Crystal & Space group & System & Functional & Remark & Result \\
\hline
MnGa & Pm$\bar{3}$m, No. 221 & - & GGA-PBEsol & - & density of states within about 0.2 eV of the Fermi level 0.843 states/eV per atom; mean Fermi velocity 3.091 10⁵ m/s; spin polarisation near the Fermi level -70.64 %; largest spin moment on one atom 1.821 μB \\
Mo2MnVPt4 & Cmmm & - & BLYP+SOC & - & density of states within about 0.2 eV of the Fermi level 0.876 states/eV per atom; largest spin moment on one atom 2.943 μB; largest orbital moment on one atom, in size 0.029 μB \\
SrMgPd$_2$Ga & I$\bar{4}$m2, No. 119 & - & GGA-PBEsol & - & density of states within about 0.2 eV of the Fermi level 0.454 states/eV per atom; shear modulus (Hill average) 22.47 GPa; Young's modulus (Hill average) 61.14 GPa; elastic constant C11 96.86 GPa; elastic constant C12 48.88 GPa; elastic constant C13 67.07 GPa \\
NbAuAl & P$\bar{6}$m2, No. 187 & - & r²SCAN & - & density of states within about 0.2 eV of the Fermi level 0.592 states/eV per atom; mean Fermi velocity 2.916 10⁵ m/s; Drude plasma energy (mean over directions) 3.037 eV; Drude plasma energy (in the basal plane) 3.149 eV; Drude plasma energy (along c) 2.797 eV; resistivity times mean free path, ρλ (mean over directions) 16.80 10⁻¹⁶ Ω m² \\
Ga$_2$Al$_3$PBi$_4$ & R3m, No. 160 & - & HSE & - & density of states within about 0.2 eV of the Fermi level 0.025 states/eV per atom \\
BaLaPt2Zn2 & P-3m1 & - & GGA-PBEsol & doubtful & density of states within about 0.2 eV of the Fermi level 0.570 states/eV per atom \\
Nb$_3$Pd$_2$ & I4/mmm, No. 139 & -3% biaxial strain in the (001) plane & r²SCAN-L & - & density of states within about 0.2 eV of the Fermi level 0.732 states/eV per atom \\
TiMo$_2$Se$_6$ & P3m1, No. 156 & -0.5% biaxial strain in the (0001) plane & MS-B86bl & - & density of states within about 0.2 eV of the Fermi level 0.133 states/eV per atom \\
LaAuCu4 & F-43m & - & HSE & - & density of states within about 0.2 eV of the Fermi level 0.399 states/eV per atom; shear modulus (Hill average) 22.84 GPa; Young's modulus (Hill average) 63.63 GPa; elastic constant C11 132.3 GPa; elastic constant C12 82.59 GPa; elastic constant C44 21.58 GPa \\
MoCo & Pmma, No. 51 & - & WC & - & density of states within about 0.2 eV of the Fermi level 0.911 states/eV per atom; mean Fermi velocity 3.829 10⁵ m/s \\
Nb$_2$Al & P6$_3$/mmc, No. 194 & - & vdW-DF-cx & - & density of states within about 0.2 eV of the Fermi level 0.746 states/eV per atom \\
BaWF$_6$ & Fm$\bar{3}$m, No. 225 & -1% uniaxial strain along [001] & vdW-DF3-opt1 & doubtful: the average over energy may be far from the value at the Fermi level itself, and can even change the other way & density of states within about 0.2 eV of the Fermi level 1.928 states/eV per atom \\